r2SCAN run on NaBiCr2O8 (sodium bismuth chromium oxide) in No. 119 finished: hole mass (in the ab plane) = 4.5 m_e, hole mass (along c) = 9.7 m_e
r2SCAN run on BaGeO3 in No. 2 finished: hole mass (at 6° from a) = 3.6 m_e, hole mass (at 15° from [011]) = 16 m_e, hole mass (at 5° from [01−1]) = 37 m_e
r2SCAN run on Tl2Ag2HgF6 (thallium silver mercury fluoride) in No. 12 finished: hole mass (at 2° from [10−1]) = 0.90 m_e, hole mass (along b) = 4.2 m_e, hole mass (at 23° from the normal to the ab plane) = 6.7 m_e
r2SCAN run on AgScF5 in Immm finished: hole mass (along a) = 1.1 m_e, hole mass (along b) = 4.0 m_e
r2SCAN run on LaGaIrO6 in P-31c finished: hole mass (in the ab plane) = 2.8 m_e, hole mass (along c) = 2.9 m_e
r2SCAN+rVV10 run on Tl2UGeTe4 in No. 10 finished: hole mass (along b) = 0.39 m_e
r2SCAN run on AgF2 (silver fluoride) in No. 140 finished: hole mass (in the ab plane) = 3.2 m_e, hole mass (along c) = 7.6 m_e
r2SCAN+rVV10 run on BaLaAs2S6 in P21/c finished: hole mass (at 35° from a) = 0.90 m_e, hole mass (at 22° from [101]) = 1.3 m_e, hole mass (along b) = 1.7 m_e
r2SCAN+rVV10 run on KTlSr2Br6 (potassium thallium strontium bromide) in No. 146 finished: hole mass (in the ab plane) = 4.8 m_e, hole mass (along c) = 9.9 m_e
r2SCAN run on ordered Sc0.25Ga0.75N in No. 8 finished: hole mass (along b) = 1.4 m_e, hole mass (at 2° from a) = 1.5 m_e, hole mass (at 2° from the normal to the ab plane) = 3.8 m_e
r2SCAN run on LiCuO2 (lithium copper oxide) in No. 12 finished: hole mass (along a) = 1.6 m_e, hole mass (along b) = 1.9 m_e, hole mass (normal to the ab plane) = 8.6 m_e
r2SCAN+rVV10 run on MgPTe3 in No. 148 finished: hole mass (in the ab plane) = 0.58 m_e, hole mass (along c) = 8.1 m_e
r2SCAN+rVV10 run on RbBiSnBr6 (rubidium bismuth tin bromide) in No. 149 finished: hole mass (in the ab plane) = 5.9 m_e, hole mass (along c) = 3.4 m_e
r2SCAN run on Ti2NiOsSb2 (titanium nickel osmium antimonide) in No. 122 finished: hole mass (in the ab plane) = 0.98 m_e, hole mass (along c) = 0.75 m_e
r2SCAN run on KPtPaS3 in Cmcm finished: hole mass (along a) = 0.59 m_e, hole mass (along c) = 4.0 m_e, hole mass (along b) = 47 m_e
r2SCAN+U run on SrFe2O4 in P21/m finished: hole mass (along a) = 0.71 m_e, hole mass (along b) = 17 m_e, hole mass (normal to the ab plane) = 20 m_e